Calculated properties

•N≡Ga3 dangling bond with an added F, near the interface of SiO2 on polar-face GaN, 1.0 Å inside GaN from interface 2, SiO2/GaN on the (000-1) N face by HSE06 hybrid DFT (remark: one site in one model; the passivant doesn't stay bonded at the defect; the defect moves or rebonds away from this site) => total spin magnetic moment (q = -1) 1 Bohr magnetons, shortest bond distance from the F atom, to a neighbouring Si, charge state -1 1.831 Å, IAO-based partial atomic charge on F at total charge -1 -0.51 e, maximum on-site spin moment from Hirshfeld partitioning, on N, charge state -1 0.76 Bohr magnetons
gaseous TaHF, name: fluorohydridotantalum by binary-encounter-Bethe (BEB) theory on G0W0 levels//ωB97X-D3(BJ) (remark: not checked against measurements; a ground state's spin is unsure) => total ionization cross section at an incident electron energy of 8 eV 0.0587 Å², total ionization cross section at an incident electron energy of 10 eV 0.675 Å², total ionization cross section at an incident electron energy of 12 eV 1.41 Å², total ionization cross section at an incident electron energy of 15 eV 2.54 Å², total ionization cross section at an incident electron energy of 20 eV 4.23 Å², total ionization cross section at an incident electron energy of 30 eV 6.16 Å²